GGA-PBE run on K2BrCl in P4/mmm, no. 123 (remark: doubtful: it includes the strain energy of another functional's geometry) finished: energy of mixing from KCl and KBr in the Fm-3m structure = 8.744 meV/atom